Formula	Space group	System	Method	Remark	Substitution energy [eV]
Ag3NbSe2Te2	Cmm2	substitutional Zn impurity at the Ag site (site 2 of 2), 1 out of 12	HSE06	doubtful: it includes the strain energy of another functional's geometry	0.15